Calculated properties

According to optB88-vdW, a potassium substitutional in rhombohedral Bi in R-3m, #166 (substituted fraction x = 1/32) has an electronic density of states near the Fermi level (within about 0.4 eV) of 0.306 states/eV per atom.
At the r²SCAN level, a neutral Pt vacancy (site 2 of 3) in Ca2Pt4ZnSn3 in P-4m2 (30-atom cell) shows a mean radial displacement of the defect's first coordination shell (positive outward) of -0.279 Å and a greatest distance moved by any host atom of 0.295 Å.
At the DFT-LDA level, TiAsSe4 in P2/m, #10 shows an electronic density of states near the Fermi level (within about 0.4 eV) of 0.455 states/eV per atom.
At the r²SCAN level, Mo substituting for Ge in α-quartz GeO2 in P3121 (1 in 9) shows an a of 4.966 Å, a unit cell dimension c of 5.743 Å, an average distance from the dopant site to its 4 nearest neighbors of 1.903 Å and a change in cell volume per atom of 2.583 %.
At the HSE12 level, K3F2Br in Immm, #71 shows a calculated minimum direct energy gap of 6.226 eV.
According to optB88-vdW, a slab cut parallel to the (001) plane of TaMgGe (approximately 14 Å thick, indexed in the ordered unit cell, with Cd on the outermost Mg sites) has an E_vac − E_F of 4.6 eV.
At the HSE level, Zn6S5Te in R3, #146 shows a calculated width of the largest electronic gap close to E_F of 2.855 eV and a calculated E_gap (HOMO-LUMO) of 2.855 eV.
At the vdW-DF2 level, the (100) surface of InAl2NP2 in Imm2 (9.4 Å film) shows an EA of 4.1 eV.
At the PET-OMat-S (machine-learned potential) level, a neutral silver vacancy (site 3 of 3) in InAg3 in C2/m, #12 (32-atom host supercell, In-rich regime) shows a formation enthalpy of 0.4 eV.
According to r²SCAN, ULi3O4 in I4/mmm, #139 (remark: doubtful: it includes the strain energy of another functional's geometry) has a ΔE_f of -2.9 eV per atom.
According to r²SCAN, Ga2Co(100) in I4/mmm, #139 (7.9 Å thick film) has an E_vac − E_F of 4.6 eV.
At the GGA-PBEsol level, IrLaAs2 in R-3m, #166 shows a mean atomic volume of 20 Å³ per atom.